First-principles data

thermal atomic layer deposition of Ir on Ir(111) from Ir(acac)(CO)2 and SiH4, with the metal precursor dosed first, doses: 10 Pa for 2 s then 100 Pa for 10 s, with 5 s purges, acac: acetylacetonate by a mean-field microkinetic model on RPBE//rev-vdW-DF2 (worse than guessing on published processes) (remark: this model missed its lab check; the model has no sink for the precursor's carbon, so any that stays limits growth; no growth of Ir, with solid Ir3Si5 favoured; that may be false, as this functional puts deposition too far uphill) => net Ir growth per cycle (100 °C) 0.00 atoms/nm²